First-principles data

r2SCAN+rVV10 gives a top La atom (originally bonded to 8 Cl) carrying 1 THF on LaCl₃(101̄0) surface (surface area of 1.96 nm² per cell) a Bader charge q of the lanthanum atom of 2.17 e, a total Bader charge of the ligands of 0.06 e, an outward shift of the La atom of 0.20 angstrom, a d_min(La–surface) of 2.94 angstrom and a number of remaining La–surface bonds of 8. r2SCAN+rVV10 predicts that a top La atom (originally bonded to 9 F) carrying 3 NMe2 (the surface has 3 F fewer) on LaF₃(0001) surface (surface area of 1.33 nm² per cell) (remark: a state may be metastable) has a Bader charge q of the lanthanum atom of 2.29 e, a total Bader charge of the ligands of -2.00 e, an outward shift of the La atom of 0.36 angstrom, a d_min(La–surface) of 2.43 angstrom and a number of remaining La–surface bonds of 6. DFT-r2SCAN gives lanthanum at the silicon position (La_{Si}) in 3C-silicon carbide a QTAIM charge of the La atom with the defect in the 0 charge state of 1.62 e and a QTAIM charge of the La atom with the defect in the -1 charge state of 1.57 e. DFT-r2SCAN gives lanthanum at the aluminum position (La_{Al}) in yttrium aluminum garnet (YAG) (Wyckoff 16a site, 6-fold coordinated by O, mean neighbour distance 1.92 Å) (remark: may be far off, from a poor partition) a QTAIM charge of the La atom with the defect in the 0 charge state of 2.08 e. DFT-r2SCAN gives lanthanum at the barium position (La_{Ba}) in tetragonal barium titanate (P4mm) (remark: the perfect host is probably unstable at 0 K) a QTAIM charge of the La atom with the defect in the +1 charge state of 2.20 e. DFT-r2SCAN predicts that lanthanum at the silicon position (La_{Si}) in tetragonal ordered Ge₀.₂₅Si₀.₇₅ (P4̄m2) (chemically ordered alloy, 2g lattice site, coordination shell of 2 Si and 2 Ge with mean radius 2.38 Å) (remark: may be far off, from a poor partition) has a QTAIM charge of the La atom with the defect in the +1 charge state of 1.45 e, a QTAIM charge of the La atom with the defect in the 0 charge state of 1.48 e and a QTAIM charge of the La atom with the defect in the -1 charge state of 1.47 e. DFT-r2SCAN predicts that lanthanum at the gallium position (La_{Ga}) in beta-gallium oxide (C2/m) (4i site, CN = 6 (O), mean d = 2.00 Å) has a QTAIM charge of the La atom with the defect in the 0 charge state of 2.13 e. DFT-r2SCAN predicts that lanthanum at the zinc position (La_{Zn}) in rhombohedral indium gallium zinc oxide (R3m) has a QTAIM charge of the La atom with the defect in the +1 charge state of 2.09 e.